Simulation summary

HSE06 gives Al4B2N2As3P (P1) a computed energy band gap of 0.84 eV.